| Crystal | Space group | System | Theory | Remark | Result |
|---|---|---|---|---|---|
| intermetallic Nb2IrRh | #123 | - | PBEsol+DMFT | - | largest lasting magnetic moment of any d shell in the paramagnetic regime 0.118 μ_B; largest equal-time local magnetic moment of any d shell 1.723 μ_B |
| intermetallic Ti2WAl | #225 | - | PBEsol+DMFT | - | largest lasting magnetic moment of any d shell in the paramagnetic regime 0.097 μ_B; largest equal-time local magnetic moment of any d shell 1.611 μ_B; quasiparticle mass enhancement 1.119 |
| niobium carbide (Nb2C) | #164 | - | PBEsol+DMFT | - | largest lasting magnetic moment of any d shell in the paramagnetic regime 0.091 μ_B; largest equal-time local magnetic moment of any d shell 1.679 μ_B; quasiparticle mass enhancement 1.075 |
| chromium gallium titanium selenide (Cr3GaTiSe8) | #160 | - | PBEsol+DMFT | - | largest lasting magnetic moment of any d shell in the paramagnetic regime 3.187 μ_B; largest equal-time local magnetic moment of any d shell 3.406 μ_B |
| iron cobalt boride (FeCo2B) | - | slab cut parallel to the (010) plane, about 10 Å thick | PBEsol+DMFT | - | largest lasting magnetic moment of any d shell in the paramagnetic regime 1.883 μ_B; largest equal-time local magnetic moment of any d shell 2.383 μ_B |
| gupeiite (Fe3Si) | - | Hf substitutional on Fe (next to 4 Fe and 4 Si), 1 in 24 | PBEsol+DMFT | - | largest lasting magnetic moment of any d shell in the paramagnetic regime 2.360 μ_B; largest equal-time local magnetic moment of any d shell 2.618 μ_B |
| TiWCo3Al3 | P-4m2 | Hf substituting for W, 1 in 4 | PBEsol+DMFT | - | largest lasting magnetic moment of any d shell in the paramagnetic regime 0.479 μ_B; largest equal-time local magnetic moment of any d shell 1.663 μ_B |
| titanium vanadium molybdenum oxide (TiV2MoO10) | #75 | neutral O vacancy (next to 1 Mo), 28-atom cell | PBEsol+DMFT | - | largest lasting magnetic moment of any d shell in the paramagnetic regime 1.425 μ_B; largest equal-time local magnetic moment of any d shell 1.962 μ_B |
| intermetallic PdNi7 | #123 | Cu substitutional on Ni (site 2 of 4), 14.3% Cu | PBEsol+DMFT | - | largest lasting magnetic moment of any d shell in the paramagnetic regime 0.416 μ_B; largest equal-time local magnetic moment of any d shell 1.047 μ_B |
| Cu2SO5 | C2/m | N substituting for O (site 3 of 4), 1 in 20 | PBEsol+DMFT | - | largest lasting magnetic moment of any d shell in the paramagnetic regime 0.960 μ_B; largest equal-time local magnetic moment of any d shell 1.065 μ_B |
| BaMnF4 | Cmc21 | Ni substituting for Mn, 1 in 4 | PBEsol+DMFT | not the ground state | largest lasting magnetic moment of any d shell in the paramagnetic regime 4.913 μ_B; largest equal-time local magnetic moment of any d shell 4.922 μ_B |
| Li2ScMnS4 | P2/m | Cd substituting for Sc, 1 in 4 | PBEsol+DMFT | - | largest lasting magnetic moment of any d shell in the paramagnetic regime 3.761 μ_B; largest equal-time local magnetic moment of any d shell 3.911 μ_B |
| Fe3As | Pm-3n | Al substituting for As, 1 in 8 | PBEsol+DMFT | - | largest lasting magnetic moment of any d shell in the paramagnetic regime 1.591 μ_B; largest equal-time local magnetic moment of any d shell 2.239 μ_B |
| intermetallic Fe8Ga | #139 | - | PBEsol+DMFT | - | largest lasting magnetic moment of any d shell in the paramagnetic regime 2.045 μ_B; largest equal-time local magnetic moment of any d shell 2.482 μ_B |
| strontium nickel copper arsenide (Sr2NiCuAs2) | #187 | - | PBEsol+DMFT | - | largest lasting magnetic moment of any d shell in the paramagnetic regime 0.229 μ_B; largest equal-time local magnetic moment of any d shell 0.951 μ_B |
| Cr2B | I4/mcm | F substituting for B, 1 in 8 | PBEsol+DMFT | - | largest lasting magnetic moment of any d shell in the paramagnetic regime 0.488 μ_B; largest equal-time local magnetic moment of any d shell 2.071 μ_B |
| titanium chromium telluride (TiCr3Te8) | #166 | two-dimensional crystal, 1 layer | PBEsol+DMFT | - | largest lasting magnetic moment of any d shell in the paramagnetic regime 3.121 μ_B; largest equal-time local magnetic moment of any d shell 3.386 μ_B |
| intermetallic MnFe2Pt2Ni5 | #123 | - | PBEsol+DMFT | - | largest lasting magnetic moment of any d shell in the paramagnetic regime 3.326 μ_B; largest equal-time local magnetic moment of any d shell 3.529 μ_B |
| Mn4GeS8 | #216 | - | PBEsol+DMFT | - | largest lasting magnetic moment of any d shell in the paramagnetic regime 3.533 μ_B; largest equal-time local magnetic moment of any d shell 3.726 μ_B |
| zirconium nickel copper silicide (Zr2NiCu3Si4) | #115 | Ag substitutional on Cu (site 1 of 3), 1 in 12 | PBEsol+DMFT | - | largest lasting magnetic moment of any d shell in the paramagnetic regime 0.000 μ_B; largest equal-time local magnetic moment of any d shell 0.943 μ_B |
| Mg4FeRh5 | P4/mmm | - | PBEsol+DMFT | - | largest lasting magnetic moment of any d shell in the paramagnetic regime 2.863 μ_B; largest equal-time local magnetic moment of any d shell 3.010 μ_B |
| Ti2Si5C7 | #160 | P substitutional on Si (site 2 of 5), 20% P | PBEsol+DMFT | - | largest lasting magnetic moment of any d shell in the paramagnetic regime 0.210 μ_B; largest equal-time local magnetic moment of any d shell 1.449 μ_B |
| intermetallic LaYCo2 | #38 | (0 1 0)-oriented surface, 8.0 Å film | PBEsol+DMFT | - | largest lasting magnetic moment of any d shell in the paramagnetic regime 0.439 μ_B; largest equal-time local magnetic moment of any d shell 1.519 μ_B; quasiparticle mass enhancement 1.520 |
| Ruddlesden-Popper Ba2SnO4 | - | Cu substitutional on Sn, 1 in 5 | PBEsol+DMFT | - | largest lasting magnetic moment of any d shell in the paramagnetic regime 0.422 μ_B; largest equal-time local magnetic moment of any d shell 0.966 μ_B |
| Mg2Si | Fm-3m | Ni substituting for Mg, 1 in 16 | PBEsol+DMFT | - | largest lasting magnetic moment of any d shell in the paramagnetic regime 0.011 μ_B; largest equal-time local magnetic moment of any d shell 0.511 μ_B |
| vanadium phosphide (VP4) | #15 | - | PBEsol+DMFT | - | largest lasting magnetic moment of any d shell in the paramagnetic regime 0.620 μ_B; largest equal-time local magnetic moment of any d shell 1.966 μ_B; quasiparticle mass enhancement 1.636 |
| TaNiTe2 | Pmna | - | PBEsol+DMFT | - | largest lasting magnetic moment of any d shell in the paramagnetic regime 0.035 μ_B; largest equal-time local magnetic moment of any d shell 0.979 μ_B; quasiparticle mass enhancement 1.068 |
| CsMnTe2 | P-1 | - | PBEsol+DMFT | - | largest lasting magnetic moment of any d shell in the paramagnetic regime 4.326 μ_B; largest equal-time local magnetic moment of any d shell 4.407 μ_B |
| manganese indium cobalt silicide (Mn4InCo7Si4) | #38 | middle pair | PBEsol+DMFT | - | largest lasting magnetic moment of any d shell in the paramagnetic regime 3.351 μ_B; largest equal-time local magnetic moment of any d shell 3.536 μ_B |
| intermetallic Fe3Co2Pt | #164 | (10-10)-oriented surface, 7.0 Å film | PBEsol+DMFT | - | largest lasting magnetic moment of any d shell in the paramagnetic regime 2.750 μ_B; largest equal-time local magnetic moment of any d shell 2.898 μ_B |
| MnCr2Se4 | P-1 | neutral Cr vacancy, 28-atom cell | PBEsol+DMFT | - | largest lasting magnetic moment of any d shell in the paramagnetic regime 4.369 μ_B; largest equal-time local magnetic moment of any d shell 4.451 μ_B |
| A15 V3Al | - | As substitutional on Al, 25% As | PBEsol+DMFT | - | largest lasting magnetic moment of any d shell in the paramagnetic regime 0.349 μ_B; largest equal-time local magnetic moment of any d shell 1.911 μ_B |